[r2SCAN+rVV10] silicon-rich amorphous SiN:H containing 13 at.% hydrogen (modeled as Si52N56H16), reaction Si-Si + H2 → Si-H + H-Si of one molecule with one Si-Si bond, lowest value found among bonds of this type (remark: this method missed its lab check on reaction energies; the glass is a bond-switching model): energy of the product minus that of the free molecule plus the empty glass = -0.57 eV
[r²SCAN] NiSi (Pnma), Pt-H pair (Pt on Ni's site and interstitial H), MnP-type structure, 96-site supercell (remark: not checked against measurements): binding energy Eb in the most energetically favorable arrangement identified (positive values indicate attraction) = 0.026 eV
[HSE06 on r2SCAN geometries] non-crystalline In–Ga–Zn oxide with [In]:[Ga]:[Zn] = 1:1:4, In atom (bonded to 6 O; 3.70 Å from the defect) at an O vacancy holding one H (charge +1; as H on metal; the missing O was bonded to 1 In and 3 Zn; nearest metals Zn at 1.8 Å, Zn at 1.8 Å, Zn at 2.0 Å, In at 2.4 Å and Ga at 3.6 Å) (remark: such values missed their lab check, which had only other elements; a learned potential made the glass): C_Q(¹¹⁵In) = 239 MHz
[RPBE] Ru grain-boundary diffusion in fcc Ir along the Σ5 (210)[001] symmetric tilt boundary (remark: the same calculation in r2SCAN missed its lab check): Em(Ru_Ir–V_Ir) along [001] = 1.33 eV, Em(Ru_Ir–V_Ir) along [1-20] = 1.69 eV, Ru interstitial/interstitialcy migration energy, [001] direction = 1.27 eV, Ru interstitial/interstitialcy migration energy, [1-20] direction = 1.39 eV
[DD-r2SCAN] wurtzite AlN (P63mc), Pt on Al's site, net spin 2 μB at charge +1 and 3 μB at charge 0 (remark: such values missed their lab check): lattice relaxation energy in charge state +1, starting from the relaxed structure of charge state 0 = 0.74 eV, Huang–Rhys S of the final charge state +1 after a vertical transition at the geometry of charge state 0 = 25, effective harmonic phonon energy of the q = +1 potential energy curve in the +1/0 configuration coordinate diagram = 24 meV, lattice relaxation energy in charge state 0, starting from the relaxed structure of charge state +1 = 0.87 eV, Huang–Rhys S of the final charge state 0 after a vertical transition at the geometry of charge state +1 = 28, effective harmonic phonon energy of the q = 0 potential energy curve in the +1/0 configuration coordinate diagram = 26 meV
[r²SCAN] Zr at the coincidence boundary between Cu (001) and TiN (001), solute coverage 1 atom per 0.83 nm², 13:9 coincidence cell, 33.7° rotation, TiN strained 1.5% and 1.5% (remark: this method missed its lab check; an idealized interface, with no sites tried inside the TiN): Rice-Wang ΔW_sep per solute, solute retained on the cleaved TiN surface (< 0 embrittling) = 3.49 eV, ΔW_sep (solute on the TiN fracture surface) = 0.67 J/m²
[r2SCAN+rVV10 on rescaled rev-vdW-DF2 geometries] substitutional Sc on one Si site 4.4 Å below the Si-terminated (112) surface of tetragonal WSi2 (remark: the same calculation in rev-vdW-DF2 missed its lab check on pure metals): substitutional energy of Sc at the Si site (μ_Sc and μ_Si from the pure solids) = 1.08 eV
[optB86b-vdW on r2SCAN geometries] Cu (Fm-3m), Os diffusion by exchange with a vacancy, occupying the Cu lattice site, associated with a missing Cu atom (remark: not checked against measurements): barrier to long-range 3D migration = 1.46 eV, E_saddle,max (solute hops) − E_min (solute–vacancy pair) = 1.46 eV, solute–vacancy binding energy (positive = attractive) = 0.03 eV